DFT results

[CCSD(T)//ωB97X-D3(BJ)] CaBr(g) + e⁻ → Ca(g) + Br⁻(g) (remark: not checked against measurements): thermochemical threshold at 0 K = 0.21 eV
[rev-vdW-DF2] the reaction BO* → B* + O* on Rh(211): r(B···O) of the scissile bond in the transition structure = 2.06 Å, ν_imag of the transition state (magnitude, slab frozen) = 204 cm-1, total net Bader charge of the adsorbed species in the TS geometry = -0.35 e, zero-point energy correction to the forward activation energy = -0.02 eV
[rev-vdW-DF2//r²SCAN+rVV10] amorphous WO3 with 4.1 OH per nm² (a model of tungsten's native oxide), reaction C2H3O2* + H2O → AcOH + OH* at a full inhibitor layer of acetic acid (bound by AcOH + OH* → C2H3O2* + H2O; 3.4 per nm²), 1.46 nm² cell (remark: r2SCAN+rVV10 missed its lab check on layers' densities and losses; one patch of a glass that a learned potential made; other bonds change too): reaction energy with the products still adsorbed, referenced to the separated reactants = -0.92 eV, E(separated products) − E(separated reactants) = -0.48 eV, E_des of the gaseous product = 0.44 eV
[PBEsol ΔSCF on HSE06 geometries] SiO2/Si0.75Ge0.25(001) stack with the Si0.75Ge0.25 coherently strained to silicon, O atom (bonded to 2 Si at 1.60 to 1.64 Å with an angle of 146°; 3.2 Å from the defect's centre; 0.8 Å into the amorphous SiO2 from the interface) at a Si dangling bond (backed by two Si and one Ge, a model of the Pb1 centre) (charge -1; 0.7 Å into the Si0.75Ge0.25 from the interface) in a stack (remark: atoms' shifts narrowly missed their lab check; one small model of the interface; the alloy is an ordered stand-in): ΔEB(O 1s) relative to the same atom in the defect-free system = -0.63 eV, O 1s initial-state shift referenced to the same atom without the defect = -0.54 eV, screening part of the defect-induced O 1s core-level shift (same atom, with vs. without the defect) = -0.09 eV
[harmonic transition-state theory on rev-vdW-DF2] surface step CH2CCHCH* + O* → CHCHCCH* + OH* on the (10-15) face of ruthenium (remark: this method missed its lab check on barriers): log10 of the forward rate coefficient in s⁻¹ per surface site at 200 °C, for unit coverages of the reactants = 0.2, log10 of the forward rate coefficient in s⁻¹ per surface site at 300 °C, for unit coverages of the reactants = 2.4, log10 of the forward rate coefficient in s⁻¹ per surface site at 400 °C, for unit coverages of the reactants = 4.0, log10 kb (s⁻¹ per site, unit coverages) at 300 °C = 2.6
[transition-state theory on r²SCAN+rVV10] amorphous SiO2 with 4.1 OH per nm², etch step (*O)Si(OH)3 + H2O(g) → *OH + Si(OH)4(g) (H2O breaking the last Si-O back bond, with a neighbouring group of the surface as the proton's relay; once the site has reacted with 2 H2O), at the Si that starts bonded to O at 1.61, O at 1.61, O at 1.63 and O at 1.65 Å, whose 1.63 Å bond breaks, 1.45 nm² cell (remark: this method missed its lab check on barriers; one patch of a glass that a learned potential made; one site of one small amorphous model; the products lie above the transition state; the surface is metastable, as it has a lower form): common logarithm of the rate in s⁻¹ per empty site for crossing the barrier from the gas at 1 Torr and 250 °C = -5.0, common logarithm of the rate in s⁻¹ per empty site for crossing the barrier from the gas at 1 Torr and 600 °C = -2.8, log10(k/s⁻¹) for barrier crossing from the adsorbed state at 25 °C = -10.8, log10(k/s⁻¹) for barrier crossing from the adsorbed state at 250 °C = -1.7, log10(k/s⁻¹) for barrier crossing from the adsorbed state at 600 °C = 3.1
[transition-state theory with Eckart tunneling on PBE0-D3(BJ)//ωB97X-D3(BJ)] Pt(CH3)2 + SiH2Cl2 → Pt(SiH2Cl)(CH3)2Cl (gas phase, oxidative addition) (remark: the same calculation in ωB97M-V missed its lab check on rates; overstated, as the saddle lies below the reactants; may be far slower at low pressure): common logarithm of the high-pressure limiting rate coefficient in cm³ molecule⁻¹ s⁻¹ at 100 °C = -9.6, common logarithm of the high-pressure limiting rate coefficient in cm³ molecule⁻¹ s⁻¹ at 200 °C = -9.6, common logarithm of the high-pressure limiting rate coefficient in cm³ molecule⁻¹ s⁻¹ at 300 °C = -9.9, common logarithm of the high-pressure limiting rate coefficient in cm³ molecule⁻¹ s⁻¹ at 400 °C = -10.5
[HISS] monoclinic indium gallium zinc oxide (InGaZnO4) (#10), defect pair of a Ga monovacancy and an O monovacancy, ordered-cation cell, O site, neighbours 2 Ga + 2 Zn, d_avg = 1.99 Å, M = 1 μB (q = +2), M = 2 μB (q = +1), metastable at q = +2 (remark: may be a broken-symmetry spin state; one charge is never the lowest (negative U); this method missed its lab check): (+/2+) CTL above the VBM = 0.92 eV, (+/2+) CTL below the CBM = 3.12 eV
[optB88-vdW//rev-vdW-DF2] the reaction H2O* + F* → HF* + OH* on Mo(110) precovered with 10.7 F per nm², 1.12 nm² cell (remark: the same calculation in rev-vdW-DF2 missed its lab check on clean surfaces' barriers; an adsorbed state may be short-lived; the layer has a lower arrangement that the search missed; the layer rearranges into a higher form than its reference, and a lower one may exist): reverse activation energy relative to the separately adsorbed products = 0.50 eV
[rev-vdW-DF2//r²SCAN+rVV10] NH2/NH-terminated amorphous Si3N4 (4.3 NH2/nm², 4.3 NH/nm²), HfCl4 adsorbed on a full inhibitor layer of trichloro(propyl)silane (bound by Si(nPr)Cl3 + H* → SiC3H7Cl2* + HCl; 2.6 per nm²), less one molecule per cell,, A = 1.16 nm² per cell (remark: not checked against measurements; one patch of a glass that a learned potential made; the slab has a lower form): energy change on adsorption of the intact molecule (negative if bound) = -0.43 eV
[r²SCAN on HSE06 geometries] rutile TiO2 (P42/mnm), vacancy of O, charge +1, spin 1/2, about Cs symmetry, nucleus: Ti with 6 O at 1.87 to 2.02 Å, 2.82 Å from the atom with the most spin (remark: hardly checked against measurements for such a metal; the defect's images may have set the spin's place; its structure isn't quite that of the measured centre; the orbital term is left out, and may be large; in a test radical the isotropic part was over 25% off the all-electron value): ⁴⁷Ti anisotropic hyperfine coupling b (A∥ = a + 2b) = -1.97 MHz
[DFT-r2SCAN] α-Ga2O3 (R-3c), Pt on Ga's site: minimum Pt–O interatomic distance in charge state +2 = 1.97 Å, Pt displacement from the ideal lattice site, charge state +2 = 0.15 Å, minimum Pt–O interatomic distance in charge state +1 = 2.02 Å, Pt displacement from the ideal lattice site, charge state +1 = 0.13 Å
[DFT-r2SCAN] interstitial O in a stack of amorphous SiO2 between Mo(110) electrodes with 1.8 more O per nm², 7.3 Å from the electrode's outer plane at interface 1, in the amorphous SiO2, 8.9×10¹³ per cm² (remark: one site in one model; includes another atom's leaving its site; only metastable here; includes a wider rearrangement of the stack; a lone defect's would differ; only one void was searched; not checked against measurements): defect formation energy at the electrode Fermi level, referenced to O2 molecules = 0.02 eV
[r²SCAN with HSE06 band edges] monoclinic hafnium(IV) oxide, Se substituting for O, 4e site, 3 Hf + 1 O neighbors, mean distance 2.19 Å (remark: the host's gap may be too narrow; the carriers probably lie mostly on the host's atoms): (0/2+) CTL above the VBM = 2.19 eV, (0/2+) CTL below the CBM = 3.50 eV
[rev-vdW-DF2] an adlayer of AlF on Ir(111), 1.03 nm² cell (remark: not checked against measurements): mean adsorption energy (per adsorbate, negative for favorable adsorption) at a surface density of 14.5 nm⁻² = -3.09 eV, mean adsorption energy (per adsorbate, negative for favorable adsorption) at a surface density of 15.5 nm⁻² = -2.92 eV
[PBEsol on r²SCAN+rVV10 geometries] Ti-site-substituted BaTiO3 in the perovskite structure (3 Sn per 8 f.u.), Cm (No. 8), single SQS cell at zero stress, a ≤ b ≤ c in the pseudocubic setting (remark: not checked against measurements): mean Z*aa(Ti) = 5.85 e, avg. Ti Born effective charge (BEC, bb component) = 5.78 e, mean Ti Born charge Z* parallel to the c axis = 5.78 e, mean Z*aa(O) = -2.79 e, avg. O Born effective charge (BEC, bb component) = -2.73 e, mean O Born charge Z* parallel to the c axis = -2.73 e
[r²SCAN-D4//ωB97X-D3(BJ)] electron-impact dissociative attachment of RhFCl2 gas forming RhFCl and Cl⁻ (remark: not checked against measurements): thermochemical threshold at 0 K = -0.98 eV
[PBEsol (partly with r²SCAN force constants) + T-matrix and Boltzmann transport] B1 magnesium monoxide, Zr substituting for Mg, +2 charge state, 1 × 10²⁰ defects per cm³, excluding phonon scattering by free carriers (remark: the same calculation in r2SCAN missed its lab check on dopants that give free carriers; the defect's scattering is probably a little low): LTC at 300 K with the defect modelled solely by changes in interatomic force constants = 45.3 W/m·K
[HSE06 on r²SCAN geometries] amorphous In-Ga-Zn oxide (In:Ga:Zn = 2:3:1), Ga atom (bonded to 4 O; 3.99 Å from the defect) at an O vacancy (charge +2; the missing O was bonded to 2 In, 1 Ga and 1 Zn; nearest metals Ga at 1.7 Å, Zn at 2.1 Å, In at 2.4 Å, In at 2.5 Å and In at 3.5 Å) (remark: such values missed their lab check; a learned potential made the glass; includes a lasting rearrangement of the glass): gallium-71 quadrupolar coupling C_Q = 18.4 MHz
[DFT-r2SCAN] amorphous In-Ga oxide (In:Ga = 1:2), O atom (bonded to 3 Ga; 3.47 Å from the defect) at an O vacancy holding two H (charge +2; as one H on metal and a hydroxyl; the missing O was bonded to 4 Ga; nearest metals Ga at 1.8 Å, Ga at 2.0 Å, Ga at 2.2 Å, Ga at 2.2 Å and Ga at 3.3 Å) (remark: not checked against measurements; a learned potential made the glass; without the cell's charged background, about 0.2 eV higher per unit of positive charge; with the core hole its sign may differ): initial-state O 1s core-level binding energy shift relative to the O average in the defect-free film = 0.82 eV, initial-state oxygen 1s core-electron binding energy minus that of the same atom without the defect = 0.23 eV
[ωB97M-V//ωB97X-D3(BJ)] intermediate in the gas-phase ligand metathesis HfI4 + BH3 → HfHI3 + BH2I, singlet state, old and new bonds both present (remark: not checked against measurements): H − H(separated reactants) at 298 K = -83.4 kJ mol⁻¹
[DFT-r2SCAN] Σ67 (337)[1-10] symmetric tilt grain boundary in fluorite CoSi2 (remark: not checked against measurements; may include another fault beside the boundary; a lower structure may exist; may depend on the cell's size): W_sep = 3.20 J m⁻²
[PBE0-D3(BJ)/SMD//B3LYP-D4] Si-Ge bond oxidation in SiGe (modeled as a SiH2(OH)-Ge(GeH3)3 cluster) by peracetic acid (PAA) in aqueous solution, reactants plus 3 explicit H2O, etchant conc. 1 M, multistep oxidative route (remark: this method missed its lab check; in ωB97M-V/SMD it lies below a neighboring minimum, so is no barrier from that side): Gibbs free energy of the first transition state (Si-O bond formation and H transfer) relative to the separated reactants at 25 °C = 62.7 kJ mol⁻¹, G(TS2, 2 H transfers) − G(separated reactants) at 25 °C = 55.1 kJ mol⁻¹
[ωB97M-V without VV10//ωB97X-D3(BJ)] gaseous CHI2, name: diiodomethyl radical: molecular dipole moment = 0.43 D
[DFT-PBEsol] Pd at the Cu/β-Si3N4 coincidence phase boundary, (111) plane of Cu against (0001) plane of β-Si3N4, 1 solute per 0.50 nm², 9:1 surface unit cell match, twist angle 0°, Si3N4 strain -0.3% and -0.3% (remark: the same calculation in r2SCAN missed its lab check; an idealized interface, with no sites tried inside the Si3N4; the conductor would break within itself first; the fracture surfaces are metastable; includes a transfer of charge that parted faces wouldn't have): change in ideal work of separation per segregant atom, Rice-Wang thermodynamic model, segregant on the Si3N4 fracture surface (negative if embrittling) = 0.41 eV
[DFT-r2SCAN] diamond cubic elemental silicon (#227), V_Si-mediated Sb_Si diffusion, path: the lowest for long-range travel, charge -1 (remark: a rival form or path lies close; this method missed its lab check): energy barrier to migration with the cell volume changed hydrostatically by -1.5% = 1.231 eV, energy barrier to migration with the cell volume changed hydrostatically by +1.5% = 1.260 eV, activation energy for migration in the most favorable orientation, (001) biaxial strain of -2% = 1.069 eV, activation energy for migration in the most favorable orientation, (001) biaxial strain of +2% = 1.013 eV, migration energy at +1% strain under uniaxial stress along [110], most favorable orientation = 1.274 eV
[PBEsol + Kubo-Greenwood] orthorhombic iridium monosilicide (IrSi) (#62), Si randomly substituted for Ir, concentration 12% on the iridium sublattice, 6.0 per 100 sites overall, frozen ions, orientationally averaged (remark: not checked against measurements; part may come from the host's own distortion; a cell changed shape, which a film might not allow): residual resistivity ρ0 = 258 uOhm cm, ρ_res/c (c = defect concentration) = 43 μΩ cm per % of sites
[r²SCAN+SOC + Boltzmann transport] orthorhombic Al6Re (#63) (remark: the same calculation in r2SCAN missed its lab check): ρa(295 K), phonon-limited = 79.5 uOhm cm, ρb(295 K), phonon-limited = 42.4 uOhm cm, electrical resistivity due to phonon scattering at 295 K, current along c = 45.5 uOhm cm, orientationally averaged phonon-limited resistivity at 295 K = 51.6 uOhm cm
[LAK on r²SCAN geometries] 3C-SiC (F-43m) with Ge on 1.56% of the Si sites (7.6×10²⁰ cm⁻³), periodic array of neutral dopants, at the undoped r2SCAN lattice, no spin-orbit coupling (remark: not checked against measurements): computed undoped band-gap energy Eg0 = 2.134 eV, energy separation of filled and empty bands in the doped crystal at the calculated k-points = 2.137 eV
[DFT-r2SCAN] amorphous Ga-Zn-O with Ga:Zn = 1:1, O atom (bonded to 1 Ga and 3 Zn; 3.85 Å from the defect) at an O vacancy holding one H (charge -1; as H on metal; the missing O was bonded to 1 Ga and 3 Zn; nearest metals Ga at 1.5 Å, Zn at 1.7 Å, Zn at 1.8 Å, Zn at 2.0 Å and Ga at 3.3 Å) (remark: such values missed their lab check; a learned potential made the glass; metals trap two of the electrons, and in HSE06 such forms are almost never as stable as charge +1): NQCC C_Q for ¹⁷O = -3.11 MHz, electric field gradient asymmetry parameter = 0.50
[HSE06 on r²SCAN geometries] a-InGaZnO (In:Ga:Zn = 3:1:2), 12 Ga atoms, quenched structure 1, no defects (remark: such values missed their lab check; a learned potential made the glass): mean absolute C_Q(⁷¹Ga) (all sites) = 15.8 MHz, mean absolute ⁷¹Ga quadrupolar coupling constant C_Q over the 9 sites coordinated by 4 O atoms = 15.2 MHz, mean absolute ⁷¹Ga quadrupolar coupling constant C_Q over the 3 sites coordinated by 5 O atoms = 17.6 MHz
[transition-state theory on r²SCAN+rVV10] clean W(110) surface, reaction Si2Cl6 → Si(SiCl3)Cl2* + Cl* at a full inhibitor layer of butanethiol (bound by BuSH → C4H9* + S* + ½ H2; 2.7 per nm²), less one molecule per cell,, 1.48 nm² periodic slab, gas held at 10 Pa (remark: not checked against measurements; with estimated vibrations): lg(rf / s⁻¹) per site, reverse reaction excluded, T = 400 °C = 4.1